1. Hf5Au10Zn3In2 (space group I4/mmm), (102)-oriented surface: r2SCAN (remark: perhaps lowered by a distortion) surface energy per unit area 1.29 J m-2
2. NiAl2SiO6 (space group R3), (0001) surface: r²SCAN+U (remark: may be polar) surface energy per unit area 2.03 J m-2
3. Mo5N3 (space group P6_3/mmc), (10-18)-oriented surface: r2SCAN surface energy per unit area 2.63 J m-2
4. Li3N (space group P63/m), (21-30) surface: r2SCAN surface energy per unit area 0.64 J m-2
5. K2Ba5F12 (space group P1), (02-1)-oriented surface: r²SCAN+rVV10 surface energy per unit area 0.36 J m-2
6. RuC (space group F-43m), (111)-oriented surface: r2SCAN (remark: may be polar) surface energy per unit area 2.09 J m-2
7. NaMoO3 (space group Pnma), (110)-oriented surface: r2SCAN surface energy per unit area 1.20 J m-2
8. SrWN2 (space group P6_3/mmc), (11-23)-oriented surface: r2SCAN surface energy per unit area 1.13 J m-2
9. Cu6Be17Ga (space group R3m), (0001) surface: r2SCAN surface energy per unit area 1.66 J m-2
10. Ca3(PO4)2 (space group P-1), (-111) surface: r2SCAN surface energy per unit area 0.72 J m-2
11. LaCdAsSe (space group P3m1), (11-20)-oriented surface: r²SCAN+rVV10 surface energy per unit area 0.79 J m-2
12. Ca2BiTaO6 (space group R3), (20-25) surface: r2SCAN surface energy per unit area 1.04 J m-2
13. Ag3SbS4 (space group Pmn2_1), (010)-oriented surface: r2SCAN surface energy per unit area 0.17 J m-2
14. NaBeN (space group P63/mmc), (11-22) surface: r2SCAN surface energy per unit area 0.75 J m-2
15. CuHg2Ga (space group I4/mcm), (001)-oriented surface: r2SCAN surface energy per unit area 0.50 J m-2
16. Ti2Sn2F15 (space group P1), (001)-oriented surface: r²SCAN+U+rVV10 surface energy per unit area 0.09 J m-2
17. Zr5N6 (space group P-3m1), (0001)-oriented surface: r2SCAN surface energy per unit area 0.63 J m-2
18. KZr2N3 (space group I4/mmm), (101)-oriented surface: r2SCAN surface energy per unit area 1.19 J m-2
19. LiMgCuAl (space group F-43m), (221)-oriented surface: r2SCAN surface energy per unit area 1.09 J m-2
20. Zr2Si (space group I4/mcm), (332) surface: r2SCAN surface energy per unit area 2.14 J m-2
21. TaW3N6 (space group P6_3/mcm), (11-23)-oriented surface: r2SCAN surface energy per unit area 2.30 J m-2
22. Cu28SiO4 (space group P-43m), (111) surface: r2SCAN surface energy per unit area 1.39 J m-2
23. EuZn7V16O48 (space group C2/m), (001)-oriented surface: r2SCAN (remark: perhaps lowered by a distortion) surface energy per unit area 1.14 J m-2
24. Ni12Cu5Zn5InTe2 (space group P4/mmm), (001)-oriented surface, NSP calculation: r2SCAN surface energy per unit area 0.18 J m-2
25. Pd3Pb3Bi4 (space group P4/m), (102)-oriented surface: r2SCAN surface energy per unit area 0.49 J m-2
26. Ir2HfIn (space group I4/mmm), (112)-oriented surface: r2SCAN surface energy per unit area 1.73 J m-2
27. La3NTe3 (space group Pnma), (101)-oriented surface: r2SCAN surface energy per unit area 0.35 J m-2
28. ordered Sr0.5Ca0.5BeO2 (space group Pc), (120)-oriented surface: r²SCAN+rVV10 surface energy per unit area 1.15 J m-2
29. NaAlSiSe4 (space group I-4), (001)-oriented surface: r2SCAN surface energy per unit area 0.46 J m-2
30. HfTa3 (space group Fm-3m), (100)-oriented surface: r²SCAN+rVV10 surface energy per unit area 2.56 J m-2
31. Ta3Ni4Be2Si2 (space group Immm), (110)-oriented surface, NSP calculation: r2SCAN surface energy per unit area 2.55 J m-2
32. KPt2Sn (space group P6_3/mmc), (0001)-oriented surface, different surface termination: r2SCAN surface energy per unit area 0.54 J m-2